Calculated properties

At the r²SCAN with half a core hole level, an O atom (neighbours Ga at 1.86 Å (which has 5 O), Ga at 1.90 Å (5 O), In at 2.09 Å (5 O)) in a-In-Ga-O (cation ratio In:Ga = 1:2) (pristine, quenched model 8, 1 eV broadening, energies calibrated against the measured ZnO peak) (remark: such values missed their lab check; a learned potential made the glass) shows a X-ray absorption peak energy Ep (O K edge, 5th of 5 peaks) of 546.5 eV.